First-principles data

Formula, System, Functional, Remark, Thermodynamically stable charge state for E_F at the GaAs valence band maximum [e], Equilibrium charge state with E_F at the conduction band edge of GaAs [e]
Ga on As's site near the interface of HfO2 on GaAs(110), "5.2 Å into the GaAs from interface 1, the upper (110) face of GaAs against HfO2, at a site bonded to 4 Ga", hybrid DFT (HSE06), one site in one model; shallow levels aren't counted, 1, -2